Calculated properties

| Crystal | Space group | System | experiment | Theory | Remark | Result |
|---|---|---|---|---|---|---|
| rhombohedral SrMg₂Zn₂In₂ | R3̄m | (112̄0) slab, 11.5 Å thick film | - | DFT-PBEsol | - | surface energy σ 0.80 J/m² |
| rhombohedral Rh₄BiP₃S₄ | R3 | - | - | MACE-MPA-0+D3(BJ) (machine-learned potential) | - | polycrystalline transverse sound velocity 3.307 km/s; Debye temperature from elastic constants 433.6 K |
| orthorhombic RuAgO₃ | Pmmm | neutral O vacancy (2-fold site), 30 atoms per supercell, pure elements as reference | - | DFT-PBEsol | - | formation enthalpy 3.68 eV |
| monoclinic TiGeO₄ | P2/c | Sb-on-Ti substitution, 1/4 substitution | - | DFT-r2SCAN | - | computed widest band gap in the vicinity of the Fermi level 2.867 eV; computed energy gap between occupied and unoccupied states 0.000 eV |
| MgIn6Sn2 | P-3m1 | (11-20) surface, 7.8 Å film | - | DFT-HSE06 | - | WF 3.94 eV |
| hexagonal CaYPt₄Sn₂ | P6̄m2 | Au-on-Pt substitution (next to 3 Ca, 4 Pt, 3 Sn and 1 Y), 1/16 substitution | - | HSEsol | - | density of states within about 0.4 eV of the Fermi energy 0.381 states/eV per atom |
| trigonal HgSbP | P3m1 | - | - | N12-SX | - | computed bandgap energy 0.00 eV |
| orthorhombic ScIrGa₂ | Cmcm | - | - | rev-vdW-DF2 | - | density of states within about 0.2 eV of the Fermi energy 0.614 states/eV per atom |
| hexagonal LaIrSb | P6̄2m | (101̄0) slab, 6.5 Å thick film | - | DFT-r2SCAN | - | surface energy σ 0.92 J/m² |
| orthorhombic YWO₄ | Cmmm | - | - | DFT-PBEsol | - | lowest zone-centre optic mode frequency (negative when imaginary) 31.66 cm^-1 |
| Tl2HgGeTe4 | I-42m | (001) surface, 10.5 Å film | - | DFT-r2SCAN | doubtful | WF 5.07 eV |
| tetragonal CaIr₂Zn₄ | I4/mmm | (101) slab, 12.3 Å thick film | - | DFT-HSE06 | doubtful: it includes the strain energy of another functional's geometry | surface energy σ 1.43 J/m² |
| rhombohedral BaCu₂In | R3̄m | neutral O interstitial defect, 32 atoms per supercell | - | DFT-PBEsol | - | density of states within about 0.4 eV of the Fermi energy 0.496 states/eV per atom |
| triclinic ordered CuZn₀.₅Cd₀.₅GaS₃ | P1 | - | - | DFT-PBEsol | - | bulk elastic modulus 79 GPa |
| tetragonal Zr₃NbCu₂ | P4/mmm | (101) slab, 9.3 Å thick film | - | PET-MAD-S 1.6 (machine-learned potential) | - | surface energy σ 2.06 J/m² |
| Mg5Hf3 | P4/mmm | Pb substituting for Mg (site 3 of 3), 1 in 20 | - | DFT-PBEsol | - | density of states within about 0.4 eV of the Fermi energy 0.650 states/eV per atom |
| tetragonal Zr₂Ta₂Rh | I4/mmm | (101) slab, 6.5 Å thick film | - | PET-OMAD-S (machine-learned potential) | - | surface energy σ 2.10 J/m² |
| trigonal RhPt₂Ga₂ | P3̄m1 | (0001) slab, 10.4 Å thick film | - | DFT-HSE06 | doubtful | density of states within about 0.2 eV of the Fermi energy 0.287 states/eV per atom |
| hexagonal ordered LaAs₀.₅Sb₀.₅ | P6₃/mmc | - | - | rev-vdW-DF2 | - | density of states within about 0.4 eV of the Fermi energy 0.277 states/eV per atom |
| orthorhombic ordered In₀.₅Al₀.₅N | Pna2₁ | (100) slab, 8.6 Å thick film | In0.5Al0.5N (alloy, wurtzite, P63mc): optical gap 2.56 eV (film, sputtered on sapphire, degenerate n-type 10^20-10^21 cm-3, Burstein-Moss shifted) | HSE12s | - | computed bandgap energy 2.21 eV |
| orthorhombic ordered Mg₀.₂₅Hg₀.₇₅Te | Pmn2₁ | neutral Te-on-Hg antisite defect (site 2 of 2), 32 atoms per supercell, pure elements as reference | - | LAK | doubtful: it includes the strain energy of another functional's geometry | formation enthalpy 1.55 eV |
| hexagonal Sc₈Te | P6̄2m | (101̄0) slab, 21.7 Å thick film | - | HSE03 | doubtful: it includes the strain energy of another functional's geometry | surface energy σ 1.39 J/m² |
| monoclinic Au₈Ga₃Sn₂ | C2/m | - | - | DFT-r2SCAN | - | lattice constant a 13.85 angstrom; cell length b 7.839 angstrom; length of lattice vector c 5.050 angstrom |
| monoclinic TaSiC₂ | Cm | Ga-on-Si substitution (site 1 of 2), 1/12 substitution | - | PET-OMat-S (machine-learned potential) | - | substitution energy 0.84 eV |